According to HSE12s, Zn4LaBa in P6/mmm has a calculated energy gap of 0.00 eV.

At the r2SCAN level, Al4TiY in F-43m shows a calculated energy gap of 0.00 eV.